Simulation summary

Formula	Space group	Functional	Result
Mg2CoO4	Fd-3m	r²SCAN+U	mean Bader charge (Mg) 1.75 e; mean Bader charge (Co) 1.82 e; mean Bader charge (O) -1.33 e
hexagonal K$_{5}$AgP$_{2}$	No. 194	r²SCAN+rVV10	mean Bader charge (K) 0.73 e; mean Bader charge (Ag) -0.42 e; mean Bader charge (P) -1.60 e
orthorhombic Br4 Pd1 Rb1 Tl1	#47	r²SCAN+rVV10	mean Bader charge (Rb) 0.84 e; mean Bader charge (Tl) 0.70 e; mean Bader charge (Pd) 0.45 e; mean Bader charge (Br) -0.50 e
orthorhombic Ni$_{5}$PtAl$_{2}$	No. 55	r²SCAN	mean Bader charge (Ni) -0.48 e; mean Bader charge (Pt) -1.71 e; mean Bader charge (Al) 2.06 e
rhombohedral Mg$_{2}$RuZn$_{3}$	No. 166	r²SCAN	mean Bader charge (Mg) 1.56 e; mean Bader charge (Ru) -1.88 e; mean Bader charge (Zn) -0.41 e
NbVCrRu	P4mm	r²SCAN	mean Bader charge (Nb) 0.74 e; mean Bader charge (V) 0.79 e; mean Bader charge (Cr) -0.30 e; mean Bader charge (Ru) -1.23 e
MgMnSnF6	P312	r²SCAN+U	mean Bader charge (Mg) 1.79 e; mean Bader charge (Mn) 1.64 e; mean Bader charge (Sn) 1.70 e; mean Bader charge (F) -0.86 e
orthorhombic BaIrIn$_{2}$	No. 63	r²SCAN	mean Bader charge (Ba) 1.22 e; mean Bader charge (Ir) -1.44 e; mean Bader charge (In) 0.11 e